DFT results

| crystal | symmetry | method | result |
|---|---|---|---|
| Ba2SnO3 | P21/c | r2SCAN | volume 22.1 Å³ per atom |
| Y4Rh7Ge6 | Cmmm | the RPA on formation and cohesion (on r2SCAN's orbitals) | cohesive energy by the RPA 5.59 eV per atom; formation energy by the RPA -0.90 eV per atom |
| MoAl2 | P6222 | the learned potential PET-MAD, at its own relaxed structure and not DFT's | volume in a learned potential, at its own relaxed structure 15.14 Å³ per atom; formation energy in a learned potential, at its own relaxed structures -0.228 eV per atom; energy above rivals in a learned potential, at its own relaxed structures 124 meV per atom |
| L21 Fe2VGa | - | r2SCAN | largest atomic moment 2.19 μB; magnetisation 0.00 T; size of the spin polarisation at Fermi level 0.00 % |